[r2SCAN+rVV10] clean InSb (110) facet, reaction AsH3(g) → AsH2* + H* (dissociative adsorption; AsH2 goes to the In atom and H to the Sb atom) at two bonded surface atoms (bare In and bare Sb), A = 1.80 nm² per surface cell (remark: this method missed its lab check on barriers): ΔE‡ (from the adsorbed state) = 1.20 eV, apparent barrier referenced to separated reactants = 0.66 eV, energy barrier of the reverse step = 0.82 eV
[LC-ωPBE-D3(BJ)/SMD//B3LYP-D4] aqueous-phase attack of the HF2⁻ ion that cleaves the Si–N bond of Si(OH)3-NHSiH3 (a cluster representing silicon nitride), extra explicit waters: 4, etchant: 1 M, mechanism: associative (remark: this method missed its lab check; ωB97M-V's Si-N barriers are far below those from measured etch rates): maximum Gibbs energy rise from the reactants or any minimum to a later transition state at 25 °C = 50.6 kJ/mol, per-bond log10 TST rate (rate in s⁻¹) for 1 M etchant at T = 25 °C = 3.9
[r2SCAN+rVV10//rev-vdW-DF2] atomic H adsorbed on Al/Ni-terminated NiAl(110) precovered with 4.9 Al(CH3) per nm², 1.64 nm² cell (remark: the same calculation in rev-vdW-DF2 missed its lab check on clean surfaces; the clean surface's cell may differ in width): change in adsorption energy relative to the clean surface (positive = weaker binding) = 0.13 eV
[BEEF-vdW on rev-vdW-DF2 geometries] pristine (10-10) face of AlN, ordered monolayer of the amine C10H6F17N (R-NH2 → RNH2*, R = 1H,1H,2H,2H-perfluorodecyl), grafting density 2.59 molecules/nm², 2 per simulation cell (remark: this kind of calculation missed its lab check; such changes were mostly too negative; protons moved, so the layer isn't quite the equation's product): coating-induced vacuum level shift without band bending = -0.47 eV